DFT results

* ordered W0.4Mo0.6 [No. 139]: DFT-r2SCAN cell length a 3.157 Å, lattice constant c 15.79 Å, ρ 13.83 g/cm^3, mean distance to the closest neighbouring atom 2.734 Å, smallest interatomic separation 2.733 Å